Calculated properties

DFT-r2SCAN gives Sr2NiCu3 (Fmmm) a nearest-neighbour Ni–Cu distance of 2.37 Å and a nearest-neighbour Sr–Cu distance of 3.20 Å.

DFT-r2SCAN gives TiPd5Al2 (I4/mmm) a nearest-neighbour Pd–Al distance of 2.58 Å, a dNN(Pd–Pd) of 2.78 Å and a nearest-neighbour Ti–Pd distance of 2.78 Å.

DFT-r2SCAN gives Mg4PdGa3 (P4/mmm) a nearest-neighbour Mg–Ga distance of 2.80 Å and a nearest-neighbour Mg–Pd distance of 2.80 Å.

r²SCAN+U+rVV10 gives Fr3MoCl6 (P-31c) a nearest-neighbour Mo–Cl distance of 2.49 Å and a nearest-neighbour Fr–Cl distance of 3.44 Å.

DFT-r2SCAN gives LiVCoAl (F-43m) a nearest-neighbour Li–Al distance of 2.48 Å, a nearest-neighbour Li–V distance of 2.48 Å and a nearest-neighbour V–Co distance of 2.48 Å.

DFT-r2SCAN predicts that AgAuAl (Cmcm) has a nearest-neighbour Au–Al distance of 2.60 Å and a dNN(Ag–Ag) of 2.80 Å.

DFT-r2SCAN gives LiAcPH (P4/nmm) a nearest-neighbour Ac–H distance of 2.59 Å and a nearest-neighbour Li–P distance of 2.59 Å.

DFT-r2SCAN gives TiV3S8 (P63mc) a nearest-neighbour V–S distance of 2.32 Å and a nearest-neighbour Ti–S distance of 2.34 Å.

DFT-r2SCAN predicts that Ca3Ni4Sn4 (I-43m) has a nearest-neighbour Ni–Sn distance of 2.45 Å and a nearest-neighbour Ca–Sn distance of 3.18 Å.

r²SCAN+U predicts that MgMn2GaO6 (P1) has a nearest-neighbour Mn–O distance of 1.86 Å, a nearest-neighbour Ga–O distance of 1.89 Å and a nearest-neighbour Mg–O distance of 1.99 Å.

r²SCAN+U predicts that Mn3O4(OH)2 (C2/m) has a nearest-neighbour O–H distance of 0.99 Å and a nearest-neighbour Mn–O distance of 1.89 Å.

DFT-r2SCAN gives TlAg3F7 (Cm) a nearest-neighbour Tl–F distance of 2.20 Å and a nearest-neighbour Ag–F distance of 2.24 Å.

r²SCAN+rVV10 gives K3Se2S (P-62m) a dNN(S–S) of 2.13 Å, a dNN(Se–Se) of 2.41 Å and a nearest-neighbour K–S distance of 3.19 Å.

DFT-r2SCAN predicts that Ti2Pd3Au2 (C2/m) has a nearest-neighbour Ti–Pd distance of 2.68 Å and a nearest-neighbour Ti–Au distance of 2.70 Å.

r²SCAN+rVV10 gives C12H22Au2Cl6F4P2 (C2/m) a nearest-neighbour C–H distance of 1.09 Å, a nearest-neighbour C–F distance of 1.35 Å, a dNN(C–C) of 1.53 Å, a nearest-neighbour C–Cl distance of 1.78 Å, a nearest-neighbour C–P distance of 1.85 Å and a nearest-neighbour Au–P distance of 2.20 Å.

DFT-r2SCAN predicts that Mg7Ga4 (P-6m2) has a nearest-neighbour Mg–Ga distance of 2.74 Å.